Calculated properties

| Formula | Space group | Method | Plasma frequency [eV] | Rms Fermi velocity [×10⁵ m/s] | Resistivity times mean free path [×10⁻¹⁶ Ω m²] | Lowest plasma frequency [eV] | Highest plasma frequency [eV] | Resistivity times mean free path along best axis [×10⁻¹⁶ Ω m²] |
|---|---|---|---|---|---|---|---|---|
| PdAu8Al6 | R-3 | DFT-r2SCAN | 5.43 | 8.03 | 14.5 | 5.37 | 5.53 | 13.8 |
| VBe<sub>12</sub> (vanadium beryllide) | I4/mmm | DFT-r2SCAN | 4.03 | 6.18 | 20.2 | 3.29 | 5.19 | 12.9 |
| Ni2AuAl | P4/mmm | DFT-r2SCAN | 2.79 | 3.87 | 27.6 | 2.57 | 3.18 | 23.3 |
| La2Co4GaGe3 | P-4m2 | DFT-r2SCAN | 1.87 | 1.82 | 28.4 | 1.37 | 2.08 | 24.1 |
| YMg4Pd15 | P4/mmm | DFT-r2SCAN | 4.34 | 3.56 | 11.8 | 3.65 | 4.64 | 10.6 |
| LaNiRhSbAs | P4/nmm | DFT-r2SCAN | 2.79 | 4.15 | 29.6 | 2.09 | 3.08 | 23.4 |
| Y2MgPt4Ga3 | P-4m2 | DFT-r2SCAN | 4.39 | 5.87 | 15.3 | 3.80 | 4.66 | 13.2 |
| BaNiIrCu | R3m | DFT-r2SCAN | 3.05 | 4.10 | 23.8 | 1.56 | 3.57 | 17.0 |
| Y<sub>2</sub>Hf<sub>4</sub>Al<sub>3</sub>N<sub>3</sub> | C2/c | DFT-r2SCAN | 2.61 | 3.36 | 26.4 | 1.93 | 3.02 | 20.8 |
| LaPd<sub>2</sub>Au<sub>2</sub>Zn | Cmmm | DFT-r2SCAN | 4.95 | 6.61 | 14.1 | 3.50 | 6.29 | 9.69 |
| La2Ir4AlGe3 | P-4m2 | DFT-r2SCAN | 3.77 | 3.97 | 15.0 | 2.71 | 4.20 | 12.4 |
| TaWMo<sub>2</sub> | Imm2 | DFT-r2SCAN | 6.72 | 8.46 | 9.86 | 6.26 | 7.04 | 9.12 |